First-principles data

Q: What does HSE06 give for Ge on Si's site near the interface of HfO2/SiO2 on Si(001) (0.7 Å into the amorphous SiO2 from interface 2, the first interface of SiO2 with HfO2, at a site bonded to 4 O) (remark: one site in one model; includes a wider rearrangement of the stack; not converged with the cell's size; this method missed its lab check)?
A: The transition level above valence band of Si (0/-2) is 0.18 eV, the transition level below conduction band of Si (0/-2) is 0.95 eV, the transition level above valence band of amorphous SiO2 (0/-2) is 3.73 eV, the transition level below conduction band of amorphous SiO2 (0/-2) is 3.74 eV, the transition level above valence band of amorphous HfO2 (0/-2) is 3.37 eV and the transition level below conduction band of amorphous HfO2 (0/-2) is 2.18 eV.

Task: estimate the TASK result for an O vacancy with added 2 H near the interface of SiO2 on Si(001) (model 3) (at a depth of 0.4 Å in amorphous SiO$_{2}$ from interface 1) (remark: one site in one model; one charge is only metastable; the same calculation in HSE06 missed its lab check).
Answer: transition level above valence band of Si (+2/0) -0.97 eV

Task: estimate the HSE06 result for an N vacancy near the Si$_{2}$N$_{2}$O-on-Si(001) interface after H addition to the defect (0.2 angstroms inside the silicon from interface 1) (remark: one site in one model; one charge is only metastable; the defect moves or rebonds away from this site; includes a wider rearrangement of the stack; this method missed its lab check).
Answer: transition level above valence band of Si (+1/0) -0.53 eV

Q: What does TASK give for substitutional Hf_Si near the interface of HfO$_{2}$ with an Si(001) substrate (1.3 Å into the Si from interface 2, the lower (001) face of Si against HfO2, at a site bonded to 4 Si) (remark: one site in one model; a metastable level in HSE06; includes a wider rearrangement of the stack; not converged with the cell's size; its depth differs with its charge)?
A: The transition level above valence band of Si (+2/+1) is 0.89 eV.

Task: estimate the HSE06 result for interstitial B in the Si$_{4}$O$_{5}$N$_{2}$/Si(001) interface region (0.5 Å into the amorphous Si4O5N2 from interface 2, bonded to 1 O + 2 Si at charge +1, bonded to 1 N + 1 O + 1 Si at charge -1) (remark: one site in one model; one charge is only metastable; its depth differs with its charge; this method missed its lab check).
Answer: transition level above valence band of Si (+1/0) 1.27 eV, transition level below conduction band of Si (+1/0) -0.14 eV, transition level above valence band of amorphous Si4O5N2 (+1/0) 3.49 eV and transition level below conduction band of amorphous Si4O5N2 (+1/0) 2.51 eV